Simulation summary

monoclinic hafnium dioxide [No. 14], Ti_Hf-N_i pair, net spin 0 μB at charge +1 and 1 μB at charge 0, in a metastable form at charge 0 by HISS (remark: one charge is never the lowest (negative U); such values missed their lab check) => emission width at 0 K (electron capture at charge +1) 0.57 eV
4H-silicon carbide [No. 186], As_Si-H_i pair, on the quasi-cubic site of Si, net spin 1 μB at charge +1 and 0 μB at charge 0, in a metastable form at charge +1 by HSE06 hybrid DFT (remark: one charge is never the lowest (negative U); such values missed their lab check) => emission width at 0 K (electron capture at charge +1) 0.51 eV